DFT results

Task: estimate the DFT-r2SCAN result for iridium substituting for beryllium (Ir_Be) in wurtzite BeO (P6₃mc).
Answer: Bader charge of the Ir atom (defect charge -5) -2.36 e